Calculated properties

| Formula | Symmetry | Theory | Result |
|---|---|---|---|
| KLuF4 | P4/mmm | r2SCAN meta-GGA | net spin moment 0.0 μB/atom |
| Ca2FeIrO6 | C2/m | r2SCAN meta-GGA | calculated band-gap energy 0.0 eV |